Calculated properties

HISS predicts that MnPd2Al4 (R-3m) (spins alternating (10-11) planes) has a theoretical band gap of 0.0 eV. PBEsol+DMFT gives Co3Pd5 (No. 123) a maximum dynamically screened moment of a d shell in the paramagnetic state of 1.853 μB and a largest instantaneous d-shell magnetic moment of 1.984 μB. HSE gives YAuPb (No. 194) a ΔE_f of -0.6 eV/atom. PET-OMat-S (machine-learned potential) gives zinc-blende CdS (F-43m) (+2% uniaxial strain along [110]) a strain energy E_s of 1.672 meV atom⁻¹ and a longitudinal stress in uniaxial tension (+) or compression (−) of 0.997 GPa. r²SCAN predicts that Sr6CTeCl6 (No. 123) has a density of 3.297 g cm⁻³, a mean nearest-neighbour distance of 2.891 Å, a unit-cell edge length a of 6.077 Å, a unit-cell edge length c of 11.98 Å and a mean first-shell distance at the Sr site of 2.987 Å. HSE gives AgHgInTe3 (No. 9) a theoretical band gap of 0.5 eV. GGA-PBEsol gives ordered GaAs0.4Sb0.6 (No. 166) a ΔE_f of 0.0 eV/atom. r²SCAN gives GeSc2S4 (No. 119) a ΔE_f of -1.5 eV/atom. HSE gives Hf6NO (No. 147) (+2% biaxial strain parallel to (0001), zero out-of-plane strain) a theoretical band gap of 0.0 eV. r²SCAN+SOC gives TiTa2W5 (No. 6) (remark: doubtful: it includes the strain energy of another functional's geometry) a ΔE_f of 0.0 eV/atom. GGA-PBEsol predicts that ordered Ge0.5Si0.5O2 (No. 109) (remark: without LO-TO splitting) has a highest-frequency Γ mode without LO–TO splitting of 878 cm^-1. vdW-DF2 predicts that 2H-MoTe2 (P63/mmc) (+4.5% shear strain between [1-100] and [0001]) has a strain energy E_s of 1.016 meV atom⁻¹ and a stress in shear of 0.206 GPa.